Simulation summary

1. LiCdBN2 [I-4m2]: HSE06 ρ 3.570 g cm⁻³, ⟨dNN⟩ 1.689 Å, lattice parameter a 4.010 Å, length of lattice vector c 9.150 Å, average distance from the Cd site to its 4 nearest neighbors 2.220 Å
2. Ag4Mg5Tl [P4/mmm]: PBEsol ρ 6.661 g cm⁻³, ⟨dNN⟩ 2.876 Å, lattice parameter a 3.278 Å, length of lattice vector c 17.57 Å, average distance from the Tl site to its 14 nearest neighbors 3.317 Å
3. CsRbCu2F6 [I422], at p = 2 GPa: r²SCAN ρ 5.249 g cm⁻³, relative volume variation -5.054 %
4. Ti4InSiN2 [P-6m2]: r²SCAN ρ 5.637 g cm⁻³, ⟨dNN⟩ 2.270 Å, lattice parameter a 3.035 Å, length of lattice vector c 13.38 Å, average distance from the Si site to its 12 nearest neighbors 2.845 Å
5. LaZr7Si8 [Cm]: r²SCAN ρ 5.592 g cm⁻³, ⟨dNN⟩ 2.611 Å, lattice parameter a 10.84 Å, b 7.648 Å, length of lattice vector c 7.181 Å, conventional-cell β 90.79 degrees
6. Sr2AlTaO6 [P4/mmm], P4/mmm order with 67% unlike pairs: HSE06 ρ 6.676 g cm⁻³, ⟨dNN⟩ 2.103 Å
7. HfSi [Fm-3m]: r²SCAN ρ 8.999 g cm⁻³, ⟨dNN⟩ 2.671 Å, lattice parameter a 5.342 Å, shortest interatomic distance involving Hf 2.671 Å; vs measured: HfSi (FeB type, Pnma): density = 10.27 g/cm³
8. C10H6Al2F4N4 [C2/m]: HSE06+D3 ρ 1.653 g cm⁻³, ⟨dNN⟩ 1.284 Å, lattice parameter a 11.26 Å, b 9.643 Å, length of lattice vector c 5.837 Å, conventional-cell β 98.34 degrees